Computed values

crystal  symmetry  system  functional  remark  computed largest energy gap near the Fermi level [eV]
tetragonal MnZnCr₄S₈  I4̄m2, #119  titanium substituting for chromium (TiCr), 1 in 8  r2SCAN50  doubtful  4.824